First-principles data

r2SCAN+rVV10 run on OH/H-terminated Ge(100)-(2×1) (one of each per dimer, all OH on the same side of the dimer row), Si atom (in Cl5Si2; bonded to 2 Cl and Si, and to O of the surface) of the adsorbed product of the step O-H* + Si2Cl6 → O-Si(SiCl3)Cl2* + HCl (SiCl3 = trichlorosilyl), 0.78 nm⁻² coverage (remark: the product may have lower forms) finished: smallest bond length d(Si–Cl) = 2.05 Å, maximum Si–Cl bond length = 2.06 Å, Si-Si bond distance = 2.32 Å, Si–O(surf) bond length = 1.59 Å, z − z(top heavy atom of the adsorbate-free surface) = 1.1 Å
DFT (r2SCAN) run on hexagonal molybdenum phosphide (MoP) [P-6m2], calcium diffusion via vacancies, on the Mo sublattice, in a pair with one Mo vacancy (remark: not checked against measurements; a structure wasn't relaxed in its final electronic state) finished: solute–vacancy binding energy (positive = attractive) = 0.29 eV
ωB97M-V//ωB97X-D3(BJ) run on gaseous CoCp(SMe2)⁺, cation of: (cyclopentadienyl)(dimethyl sulfide)cobalt finished: spin multiplicity of the ground state = 4
PBEsol on HSE06 geometries run on HfSiO4 [I41/amd], B on Si's site next to F on O's site, charge -1, spin 1/2, about Cs symmetry, nucleus: B with 3 O at 1.44 to 1.46 Å, part of the defect and with the most spin (remark: this charge is never the stable one) finished: ¹¹B Fermi contact term A_iso = 158 MHz, b(¹¹B) (A∥ = a + 2b) = 24.1 MHz, spin-up minus spin-down electron count in the atom's Voronoi cell = 0.359 electrons
HSE06 ΔSCF on r2SCAN+rVV10 geometries run on α-cristobalite SiO2(101) with 4.9 single silanols per nm², Sb atom (in C10H28GeO2SbSi2; bonded to 2 Si and Ge) of the adsorbed product of the step O-Ge(OEt)3* + Sb(SiMe3)3 → O-Ge(OEt)2(Sb(SiMe3)2)* + SiMe3(OEt) (earlier: Ge(OEt)4 binds at O-H and loses OEt as EtOH), coverage 0.61 per nm² (remark: not checked against measurements; the product may have lower forms; less sure, as electrons probably drifted into a level that the hole pulls down) finished: core-level Sb 3d5/2 binding-energy shift (relative to Sb bonded to 3 Si in gaseous Sb(SiMe3)3) = 1.08 eV
r2SCAN+rVV10 run on initially clean TiO₂-ended tetragonal SrTiO₃(001) slab in which 5.0 O nm⁻² have each been replaced by 2 Cl, 1.21 nm² surface cell (remark: a rebuilt layer, which a real surface needn't reach; from a provisional projection) finished: average Ti-O back-bond ICOHP before surface modification (bonds that stay intact, surface Ti that receives 1 added Cl) = -4.76 eV, average Ti-O back-bond ICOHP after surface modification (unbroken bonds, surface Ti with 1 added Cl) = -4.68 eV
r2SCAN on HSE06 geometries run on polar orthorhombic hafnium oxide [Pca2₁], (V_O–C_O) defect complex, charge +3, spin 1/2, on the O site with 3 Hf at a mean 2.10 Å and the O site with 4 Hf at a mean 2.18 Å, about C1 symmetry, nucleus: O with 4 Hf at 2.12 to 2.32 Å, 2.77 Å from the atom with the most spin (remark: the electron may be partly the host's own) finished: nuclear quadrupole coupling constant of ¹⁷O = 1.00 MHz, spin-up minus spin-down electron count in the atom's Voronoi cell = 0.036 electrons
harmonic transition-state theory on rev-vdW-DF2 run on the reaction chd* → cyclo[CH2CHCHCHCHCH]* + H* on Ru(0001) precovered with 2.9 PF3 per nm², 1.02 nm² cell, chd: 1,3-cyclohexadiene (remark: this method missed its lab check on clean surfaces' barriers; any barrier to entering the layer is left out; may be too fast, as any rise to the separated fragments isn't counted) finished: base-10 logarithm of the reaction probability per incident gas molecule at 300 °C, if not blocked by the layer = 0.0